Calculated properties

Ru2B3 [P63/mmc], Cr substituting for Ru, 1 in 16 by AM05 -> density of states within about 0.4 eV of the Fermi level 0.231 states/eV per atom
Ba2AuIn3Al4 [P-4m2], Si dopant on an In site (4-fold site), 6.67% Si by hybrid DFT (HSE06) -> density of states within about 0.4 eV of the Fermi level 0.325 states/eV per atom
MgZn3S4(010) slab [Cm], 9.6 Å film by DFT (r2SCAN) -> electron affinity 3.13 eV
tellurium(IV) iodide [P-1], Se dopant on an I site (1-fold site), 1 in 24 by SOGGA (remark: doubtful) -> net spin moment of the cell 0.918 μB
MgNiIn(100) slab [Pnma], 4.3 Å film by HSE12s+SOC -> calculated band gap 0.00 eV
Zr5Co2Ga [I4/mcm], Zn dopant on a Ga site, 1 in 4 by DFT (r2SCAN) -> lattice constant a 7.194 Å, lattice constant c 11.60 Å, mean distance from the doped site to its 10 nearest neighbours 2.974 Å, change in volume per atom -0.168 %
BaCo2F6(11-20) slab [P-31m], 10.6 Å film by HISS -> ionization potential 7.88 eV
Sr8TeSe3H8 [C2/m] by SCAN (remark: doubtful: it includes the strain energy of another functional's geometry) -> formation energy -1.26 eV/atom